Within CCSD(T)//ωB97X-D3(BJ), the gas-phase dissociative ionization e⁻ + Cr(acac) → Cr⁺ + acac + 2 e⁻ (acac: acetylacetonato) (remark: not checked against measurements) is found to have a thermochemical reaction threshold ΔE(0 K) of 10.42 eV.
electron ionization of gaseous NbCl5(PH3) with neutral loss of NbCl5 to leave PH3⁺ and 2 free electrons was studied in CCSD(T)//ωB97X-D3(BJ) (remark: not checked against measurements), where its thermochemical reaction threshold ΔE(0 K) equals 10.40 eV.
Within B2GP-PLYP-D3(BJ)//ωB97X-D3(BJ), the gas-phase dissociative electron attachment e⁻ + As(SMe)3 → As(SMe)2⁻ + SMe (remark: not checked against measurements) is found to have a thermochemical reaction threshold ΔE(0 K) of 0.74 eV.
Within CCSD(T)//ωB97X-D3(BJ), the gas-phase dissociative ionization e⁻ + RhCp(C2H4) → Rh(C2H4) + Cp⁺ + 2 e⁻ (remark: not checked against measurements; some of this molecule's thresholds have a large triples correction) is found to have a thermochemical reaction threshold ΔE(0 K) of 11.93 eV.
the gas-phase dissociative electron attachment e⁻ + AsH2(NiPr2) → AsH2 + NiPr2⁻ was studied in CCSD(T)//ωB97X-D3(BJ) (remark: not checked against measurements), where its thermochemical reaction threshold ΔE(0 K) equals 1.36 eV.
Within r²SCAN-D4//ωB97X-D3(BJ), the gas-phase dissociative electron attachment e⁻ + MoO2Cl2(thf) → MoO2Cl2⁻ + THF (thf: tetrahydrofuran) (remark: not checked against measurements) is found to have a thermochemical reaction threshold ΔE(0 K) of -1.88 eV.
Within CCSD(T)//ωB97X-D3(BJ), the gas-phase ion-pair formation e⁻ + YEt2(NH2) → YEt2⁺ + NH2⁻ + e⁻ (remark: not checked against measurements) is found to have a thermochemical reaction threshold ΔE(0 K) of 8.76 eV.
Within CCSD(T)//ωB97X-D3(BJ), the gas-phase dissociative ionization e⁻ + BMe2(tBu) → BMe2⁺ + tBu + 2 e⁻ (remark: not checked against measurements) is found to have a thermochemical reaction threshold ΔE(0 K) of 10.11 eV.
Within B2GP-PLYP-D3(BJ)//ωB97X-D3(BJ), the gas-phase dissociative electron attachment e⁻ + Hf(NMe2)3(NSi2H6) → Hf(NMe2)3⁻ + NSi2H6 (remark: not checked against measurements) is found to have a thermochemical reaction threshold ΔE(0 K) of 5.14 eV.
Within CCSD(T)//ωB97X-D3(BJ), the gas-phase dissociative electron attachment e⁻ + Htriaz → (CH3)2CHNNNH + iPr⁻ (parent molecule: 1,3-diisopropyltriazene) (remark: not checked against measurements) is found to have a thermochemical reaction threshold ΔE(0 K) of 3.56 eV.
Within B2GP-PLYP-D3(BJ)//ωB97X-D3(BJ), the gas-phase dissociative ionization e⁻ + PdCpH → PdH⁺ + Cp + 2 e⁻ (remark: not checked against measurements) is found to have a thermochemical reaction threshold ΔE(0 K) of 10.91 eV.
the gas-phase dissociative electron attachment e⁻ + InMe2(OAc) → InMe(OAc)⁻ + CH3 was studied in CCSD(T)//ωB97X-D3(BJ) (remark: not checked against measurements), where its thermochemical reaction threshold ΔE(0 K) equals 0.97 eV.